Simulation summary

rVV10 predicts that Se-site P (site 4 of 4) in Ga3Se2S in P3m1, trigonal (1 in 12) has a calculated energy gap between occupied and unoccupied states of 0.000 eV.
rMS-RPBEl gives Mg7TiH16 in Fm-3m, cubic (remark: doubtful) a spin polarization near the Fermi level of -18.88 %.
r²SCAN gives V substituting for In in TiAl3-type Pd3In in I4/mmm (1 in 8) an electronic DOS in a window of about ±0.4 eV centered on the Fermi energy of 0.562 states/eV per atom, a spin polarization near the Fermi level of 11.51 % and a maximum local spin moment of 1.937 μ_B.
rVV10 gives HfTiNbTe6 in Cm a compression modulus of 30 GPa.
HSE03+SOC predicts that a neutral native Sr interstitial in BaSrSiO4 in P21/m, monoclinic (56-atom cell) has a calculated maximum bandgap in the neighbourhood of the Fermi energy of 5.370 eV.
PET-MAD-S 1.6 (machine-learned potential) gives Ca2MgIn3Zn8 in P-4m2, tetragonal (remark: doubtful: the cell and its end members may not have kept one structure) an enthalpy of mixing ΔH_mix from the I4/mmm end members CaMg2Zn4 and CaIn2Zn4 of -26.78 meV atom⁻¹.
EAM (force field) gives Fe2Pd4Ni5 in C2/m, monoclinic a ΘD (elastic) of 309.2 K.
HISS gives a (010) slab of CdGeN2 (about 14 Å thick (on the ordered crystal's own axes), with Hg for the outermost Cd) a calculated Eg of 2.75 eV.
SOGGA predicts that LuLi3Ag2 in C2/m, monoclinic has an atomic volume of 18.4 Å3/atom.
HSE gives a (100) slab of Sc2Pt2Ga (about 8 Å thick (on the ordered crystal's own axes), with Sn for the outermost Ga) an electronic DOS in a window of about ±0.2 eV centered on the Fermi energy of 0.425 states/eV per atom.
r²SCAN predicts that the (11-20) facet of V4ZnAlC2 in P-6m2, hexagonal (5.8 Å film) has an electron work function of 3.67 eV.
HSE predicts that NbRh in Pmma, orthorhombic has an electronic DOS in a window of about ±0.4 eV centered on the Fermi energy of 0.708 states/eV per atom.
vdW-DF-cx predicts that Sr2CdBiSb in Cmc21, orthorhombic (remark: doubtful: it includes the strain energy of another functional's geometry) has an enthalpy of mixing ΔH_mix from the Cmc21 end members Sr2CdSb2 and Sr2CdBi2 of -1.949 meV atom⁻¹.
r2SCAN+D3(BJ)-ATM predicts that the neutral Se vacancy (next to 2 Al and 1 Ga) in a sheet of GaAlSe3 (60-atom cell, from the pure elements) (remark: doubtful: it includes the strain energy of another functional's geometry) has an E_f of 2.72 eV.
LDA predicts that the (001) facet of MgV4S8 in F-43m, cubic (14.6 Å film) (remark: doubtful: it includes the strain energy of another functional's geometry) has a surface energy per unit area of 0.46 J/m².
PET-OMAD-S (machine-learned potential) predicts that a neutral Al vacancy (next to 8 Al, 2 Nb and 2 Ti) in TiNbAl6 in C2/m (24-atom cell, from the pure elements) has an E_f of 2.18 eV.
vdW-DF3-opt2 predicts that a neutral O interstitial in Sc3PTe in P-1 (30-atom cell) has an electronic DOS in a window of about ±0.4 eV centered on the Fermi energy of 0.781 states/eV per atom.
HSE gives neutral antisite Na on the As sublattice (next to 4 Li and 2 Na) in Cs2NaLi3As2 in Pm, monoclinic (32-atom cell) (remark: doubtful: the moment doesn't fit the electron count, so bands are partly filled on this k-mesh) a calculated maximum bandgap in the neighbourhood of the Fermi energy of 0.547 eV, a calculated energy gap between occupied and unoccupied states of 0.000 eV, a total magnetic moment per cell of 1.25 μ_B and a maximum local spin moment of 0.072 μ_B.
HSE predicts that the (10-10) facet of 2H-CuAlO2 in P63/mmc, hexagonal (7.4 Å film) has an EA of 2.67 eV.
r2SCAN+SOC predicts that a (101) slab of SmVO4 (about 9 Å thick) has a magnetic moment of 0.83 μ_B/atom.
MACE-MPA-0 (machine-learned potential) gives Nb2Au in I4/mcm an atomic volume of 18.4 Å3/atom.
SevenNet-0 (machine-learned potential) predicts that Cs2NiPdC4N4Br2 in I4/mmm, tetragonal has a highest Gamma-point phonon wavenumber of the calculated cell of 2244 cm⁻¹ and an enthalpy of mixing ΔH_mix from the I4/mmm end members CsNiC2N2Br and CsPdC2N2Br of -29.90 meV atom⁻¹.
HSE predicts that CsH in P63/mmc has a unit-cell parameter a of 4.407 Å, a unit-cell edge length c of 7.617 Å, a D_calc of 3.471 g/cm³, an average distance from each atom to its closest neighbor of 3.178 Å and a separation of the closest pair of atoms of 3.178 Å. When CsH (cubic, Fm-3m) is measured, the density is 3.41 g/cm³.
HSE gives a neutral native S interstitial in Cd2Zn4S3Se3 in P3m1, trigonal (48-atom cell) a calculated maximum bandgap in the neighbourhood of the Fermi energy of 1.717 eV and a calculated energy gap between occupied and unoccupied states of 1.717 eV.